{"compound": "Y3NbO7", "space_group": "Pnma", "method": "MACE-MPA-0 (machine-learned potential)", "remark": "without LO-TO splitting", "highest Γ-point phonon frequency [cm^-1]": 849}
{"compound": "Rb2SiH6", "space_group": "Fm-3m", "system": "-1% biaxial strain in the (111) plane", "method": "mTASK", "electron effective mass m* [m_0]": 0.49}
{"compound": "ordered Hf0.75Ti0.25Se2", "system": "2D sheet", "method": "rVV10", "theoretical minimum direct band gap [eV]": 0.183}
{"compound": "Mg2SnZnO4", "space_group": "P2/m", "system": "at 8 GPa", "method": "TM", "theoretical band gap Eg [eV]": 0.2}